Mg1 Pd4 Sc2 Sn1 [No. 166], neutral tin vacancy, 32-atom simulation cell by r2SCAN -> average displacement of first-nearest-neighbor atoms away from the defect site -0.025 Å, max. displacement of host atoms 0.051 Å
Ag1 Al1 Zr2 [No. 123], neutral zirconium on the silver site, 32-atom simulation cell by r2SCAN -> average displacement of first-nearest-neighbor atoms away from the defect site 0.043 Å, max. displacement of host atoms 0.072 Å
I1 Li2 Ni1 O6 [No. 146], neutral lithium on the iodine site, 40-atom simulation cell by r2SCAN -> average displacement of first-nearest-neighbor atoms away from the defect site 0.192 Å, max. displacement of host atoms 0.239 Å
Au6 Mg1 Pt1 [No. 12], neutral gold on the platinum site, 32-atom simulation cell by r2SCAN -> average displacement of first-nearest-neighbor atoms away from the defect site 0.028 Å, max. displacement of host atoms 0.059 Å
Mg1 Sc2 Zn1 [No. 123], neutral scandium on the magnesium site, 32-atom simulation cell by r2SCAN (remark: doubtful: the result may have an error that comes from the set-up or the analysis) -> average displacement of first-nearest-neighbor atoms away from the defect site -0.016 Å
Si1 Ta1 Ti1 [No. 157], neutral tantalum on the titanium site, 27-atom simulation cell by r2SCAN -> average displacement of first-nearest-neighbor atoms away from the defect site 0.014 Å, max. displacement of host atoms 0.057 Å
In6PAs5 [R3], neutral As-on-P antisite, 48-atom cell by r2SCAN -> average displacement of first-nearest-neighbor atoms away from the defect site 0.063 Å, max. displacement of host atoms 0.066 Å
Al2 Co8 Ti1 W1 [No. 156], neutral cobalt vacancy (site 1 of 4), 36-atom simulation cell by r2SCAN (remark: doubtful: the result may have an error that comes from the set-up or the analysis) -> average displacement of first-nearest-neighbor atoms away from the defect site -0.190 Å